LC-ωPBE-D3(BJ)/SMD//B3LYP-D4 run on the aqueous cleavage of the In-N bond of [In(OH)3-NH2]⁻ (a cluster model of InN in an alkali) by HF, 3 further explicit waters, etchant at 1 mol/L, a path on which the metal first binds the new group (remark: this method missed its lab check; includes the metal's uptake of water; the metal may hold too few waters) finished: reactant-complex free energy at 25 °C, referenced to the free reactants = -87.2 kJ mol⁻¹, first transition-state free energy referenced to the reactants at infinite separation (indium–fluorine bond formation, 25 °C) = -61.9 kJ mol⁻¹, relative Gibbs energy ΔG of the intermediate (bond uncleaved, incoming non-water group bound to the metal, 25 °C, separated reactants as zero) = -100.8 kJ mol⁻¹, free energy of the second transition state (In–N bond breaking) relative to the isolated reactants at 25 °C = -61.0 kJ mol⁻¹, free energy of the product complex with respect to the isolated reactants at 25 °C = -65.0 kJ mol⁻¹
r2SCAN+rVV10 run on perovskite SrTiO₃ supercell of 4 formula units with 1 Ti replaced by Ga and another 1 by Nb, zero-stress geometry in P4, lowest-energy atomic arrangement found, axes chosen so that apc ≤ bpc ≤ cpc (remark: not checked against measurements; functionals disagree on whether it's polar; the cell is polar, so this may be a frozen ferroelectric's response; omits the quantum motion that keeps real SrTiO3 non-polar; includes local shifts around the defects) finished: P_ion (formal charges) = 4.0 μC cm⁻²
PBEsol + a wind-force scattering model run on Ru [P63/mmc], jump of one solute Ni atom into a neighboring Ru vacancy, 2.64 Å jump with fractional vector 0.33, 0.67, 0.5 (remark: the same calculation in r2SCAN missed its lab check; not relaxed in its magnetic state; the calculated sign isn't robust; its sign is often wrong in transition metals) finished: electron-wind coefficient K = Z*_wind ρ for current along the jump (negative for a push along the electron flow) = 3 μΩ-cm
optB88-vdW//rev-vdW-DF2 run on TaP [I41md] (remark: not checked against measurements) finished: formation free energy at 200 °C with harmonic phonons, referenced to solid Ta and black phosphorus = -0.887 eV atom⁻¹, formation free energy at 300 °C with harmonic phonons, referenced to solid Ta and black phosphorus = -0.878 eV atom⁻¹, formation free energy at 400 °C with harmonic phonons, referenced to solid Ta and black phosphorus = -0.870 eV atom⁻¹
r2SCAN+rVV10 run on monoclinic (P21/c) HfO2 with Y on 12.5% of the cation sites and compensating vacancies on 3.12% of the O sites, clamped to the polar phase's (111) plane at +2% biaxial strain, in its own lowest orientation, one quasi-random Hf28Y4O62 cell finished: mean Bader net atomic charge on yttrium = 2.24 e, mean Bader net atomic charge on hafnium = 2.71 e, mean Bader net atomic charge on oxygen = -1.37 e
transition-state theory on r2SCAN+rVV10 run on methylated amorphous SiO2 (a model of SiOCH), with 2.8 Si-CH3 and 1.4 OH per nm², MoO2Cl2 adsorbed on a full inhibitor layer of acetic acid (bound by AcOH + OH* → C2H3O2* + H2O; 0.7 per nm²), 1.45 nm² cell, gas at 10 Pa (remark: not checked against measurements; one patch of a glass that a learned potential made; the slab may have a lower form; with estimated vibrations) finished: log10(equilibrium coverage) of the molecularly adsorbed species at 400 °C, as a fraction of sites and with reactions neglected = -9.1
ωB97M(2)//PBE0-D3(BJ) run on gas-phase reaction ZnFCl → ZnF + Cl finished: bond dissociation enthalpy (BDE) at 298 K = 425.2 kJ mol⁻¹
PBEsol on HSE06 geometries run on monoclinic HfO2 [P21/c], La on Hf's site next to a vacancy of O, charge -2, spin 1/2, on the O site with 3 Hf at a mean 2.08 Å, about C1 symmetry, nucleus: Hf with 7 O at 2.05 to 2.24 Å, 3.53 Å from the atom with the most spin finished: local spin population from Voronoi analysis = 0.007 electrons